DFT results

Na5AsO4Te in P4/nmm by DFT (PBEsol) (remark: doubtful) → harmonic mean of the directional hole effective masses 1.804 m_e
rock-salt CrN in Fm-3m, Na substituting for Cr, 1 in 16 by DFT-LDA (remark: not the ground state) → density of states within about 0.4 eV of the Fermi energy 1.051 states/eV per atom, spin polarization ratio near the Fermi energy 37.46 %, largest single-site spin moment (m_max) 1.580 μ_B
Mn3In2Al in P2/m by r2SCAN meta-GGA → net magnetization 1.77 μB per atom
L10 VIr in P4/mmm, Cd incorporated on the Ir sublattice, 1 in 16 by HISS → density of states within about 0.4 eV of the Fermi energy 0.432 states/eV per atom
TlAuI6 in C2/m by HSE06 hybrid DFT → computed smallest valence-to-conduction band gap at the same k-point 2.192 eV
NiCu2Al in I4/mmm, Ge incorporated on the Al sublattice, 20% Ge by r2SCAN meta-GGA → density of states within about 0.4 eV of the Fermi energy 0.408 states/eV per atom
CrGaSe3 in P-1 by rVV10 → computed largest spacing between adjacent energy levels near the Fermi level 0.524 eV, computed energy of the lowest unoccupied state relative to the highest occupied state 0.524 eV
BaPbCl4 in P4/mmm, (101) surface, 16.3 Å film by HSE06 hybrid DFT → specific surface energy 0.15 J/m²
Magnéli phase Ti8O15, F incorporated on the O sublattice (site 14 of 15), 1 in 30 by DFT (PBEsol) (remark: doubtful) → substitution energy E_sub 0.06 eV
AuCuTeSe3 in P2_1/m, Sb incorporated on the Te sublattice, 1 in 4 by SCAN+rVV10 (remark: doubtful: it includes the strain energy of another functional's geometry) → substitution energy E_sub 0.70 eV
chalcopyrite ZnSnP2 in I-42d, Hf substituting for Sn, 1 in 8 by rSCAN → computed largest spacing between adjacent energy levels near the Fermi level 1.312 eV, computed energy of the lowest unoccupied state relative to the highest occupied state 1.312 eV [measured: undoped ZnSnP2 (I-42d): band gap = 1.45 eV (298 K)]
Zr2Ti2N3 in C2/m by PET-OMAD-S (machine-learned potential) → volume per atom 12.1 A^3/atom
Mg5Rh4Bi in P4/mmm, Pt incorporated on the Rh sublattice (14-fold site), 1 in 16 by r2SCAN meta-GGA → substitution energy E_sub -1.03 eV
KTeOF3 in P2_1, vanadium incorporated on the Te sublattice, 1 in 4 by PBEsol+SOC → net spin magnetisation per cell 1 μ_B, largest single-site spin moment (m_max) 0.973 μ_B, maximum on-site orbital magnetic moment (absolute value) 0.025 μ_B
Cu2InMnSe4 in I-42m, Co incorporated on the Mn sublattice, 1 in 4 by r2SCAN+rVV10 (remark: doubtful: it includes the strain energy of another functional's geometry) → substitution energy E_sub 1.25 eV
BeZnS2 in Pmc21, (010) surface, 18.8 Å film by r2SCAN+D3(BJ) → computed Eg 3.60 eV